| crystal | symmetry | case | method | ionisation energy [eV] |
|---|---|---|---|---|
| Al2Sr5As6(110) slab | Pbam, No. 55 | top layer a half-occupied layer of Sr, then Al, from the bulk band edges | hybrid DFT (HSE06) | 3.41 |
| SrMgSi | Pnma | (001) surface, ending in Sr over Si, from the bulk band edges | hybrid DFT (HSE06) | 2.19 |